According to scalar-relativistic MP2, a two-atom system of uncharged Rb and Ru in free space (lowest state found, E(AB) − E(A) − E(B)) (remark: not checked against measurements) has an interaction energy (1.6 Å apart) of 10.95 eV, an interaction energy (1.8 Å apart) of 3.402 eV, an interaction energy (2 Å apart) of 1.137 eV, an interaction energy (2.2 Å apart) of 0.169 eV, an interaction energy (2.4 Å apart) of -0.333 eV and an interaction energy (2.6 Å apart) of -0.599 eV.